crystal  symmetry  method  relative total energy (Pa-3 phase taken as zero) [meV per atom]
copper(I) bromide  P6_3mc, #186  SevenNet-0 (machine-learned potential)  -46.79